Computed values

## TaOI₂ [No. 12], nanosheet, 2-layer-thick film
DFT (LDA) results
VBM depth below vacuum: 5.18 eV

## (110)-oriented Cu₂SnS₂Se surface [No. 36], 11.6 Å thick film
r²SCAN+SOC results
VBM depth below vacuum: 5.07 eV

## W₂SnS₄Se₂, nanosheet
HSEsol results
remark: doubtful
VBM depth below vacuum: 6.02 eV

## (100)-oriented Cd₃Zn₂S₃Te₂ surface [No. 119], 8.4 Å thick film
N12 results
VBM depth below vacuum: 4.98 eV

## Sc2SbBi [Pbcm], (010) surface, 3.6 Å film
DFT-r2SCAN results
VBM depth below vacuum: 5.12 eV

## CaMgSbI, sheet
PBEsol+D3(BJ) results
VBM depth below vacuum: 5.20 eV

## V3PO7 [R3m], (11-20) surface, 8.0 Å film
HISS results
VBM depth below vacuum: 6.75 eV

## (100)-oriented Mg₂Cd₃Te₅ surface [No. 5], 5.1 Å thick film
HSE03 results
VBM depth below vacuum: 6.02 eV

## Pb4SnSSe4 [R3m], (11-20) surface, 6.4 Å film
DFT-PBEsol results
VBM depth below vacuum: 4.42 eV

## (001)-oriented alpha-Gd₂S₃ surface, 7.5 Å thick film
HSE12 results
VBM depth below vacuum: 7.64 eV

## MgSn₄ZnO₆, neutral vacant Sn site (site 1 of 4) in a sheet, 36-site supercell
vdW-DF2 results
remark: doubtful
VBM depth below vacuum: 5.12 eV

## GaAl3P2Sb2 [Cm], (010) surface, 8.2 Å film
TM results
VBM depth below vacuum: 5.24 eV

## (100)-oriented Rb₂HgGeSe₄ surface [No. 82], 3.9 Å thick film
DFT-r2SCAN results
VBM depth below vacuum: 5.46 eV

## Ni2Ge3O8 [C2/m], (110) surface, 14.6 Å film
DFT-PBEsol results
VBM depth below vacuum: 6.04 eV

## (100)-oriented SrCuNiF₆ surface [No. 5], 5.4 Å thick film
r²SCAN+rVV10 results
VBM depth below vacuum: 6.81 eV

## (001)-oriented Ca₂BiF surface [No. 14], 10.3 Å thick film
BEEF-vdW results
VBM depth below vacuum: 4.29 eV

## ZrPt₄S₅Se₅ [No. 8], nanosheet, 2-layer-thick film
SCAN+rVV10 results
remark: doubtful
VBM depth below vacuum: 5.77 eV

## (010)-oriented RbHS surface [No. 11], 15.1 Å thick film
r²SCAN+D3(BJ) results
VBM depth below vacuum: 4.86 eV

## (11-20)-oriented SrTiSb₂ surface [No. 166], 8.2 Å thick film
HSEsol results
remark: doubtful: this k-mesh is coarse for a metal
VBM depth below vacuum: 3.89 eV

## SrSn₂Se₃, (010)-oriented film, film thickness ~11 Å, plane indexed on the ordered lattice
mTASK results
VBM depth below vacuum: 4.22 eV

## (10-10)-oriented InGeO₃ surface [No. 162], 4.6 Å thick film
DFT-r2SCAN results
VBM depth below vacuum: 5.63 eV

## (100)-oriented BaSrZr₂O₆ surface [No. 121], 5.8 Å thick film
DFT-PBEsol results
VBM depth below vacuum: 5.12 eV

## (010)-oriented Ag₂ClBr surface [No. 42], 5.9 Å thick film
PBEsol+D3(BJ) results
VBM depth below vacuum: 5.97 eV

## InGa4AsSb4 [Imm2], (100) surface, 8.7 Å film
DFT-r2SCAN results
VBM depth below vacuum: 4.87 eV

## (101)-oriented Sr₂Sb₂Te surface [No. 139], 16.6 Å thick film
r²SCAN+SOC results
VBM depth below vacuum: 2.62 eV

## Cs3BP2 [C2/c], (110) surface, 13.2 Å film
DFT-PBEsol results
VBM depth below vacuum: 2.53 eV

## InAl3As3Sb [Cm], (010) surface, 10.4 Å film
DFT-r2SCAN results
VBM depth below vacuum: 5.38 eV

## (110)-oriented Sr₄CaO₅ surface [No. 87], 5.6 Å thick film
HISS results
VBM depth below vacuum: 4.54 eV

## (001)-oriented VTaO₄ surface [No. 14], 7.5 Å thick film
r²SCAN+D3(BJ) results
VBM depth below vacuum: 4.71 eV

## Al6P5Sb [C2], (100) surface, 11.8 Å film
HISS results
VBM depth below vacuum: 6.03 eV

## SnPtS₂Se₂, nanosheet
HISS+SOC results
remark: doubtful
VBM depth below vacuum: 6.31 eV

## BaZnSe2 [P42/m], (101) surface, 12.8 Å film
DFT-r2SCAN results
VBM depth below vacuum: 5.50 eV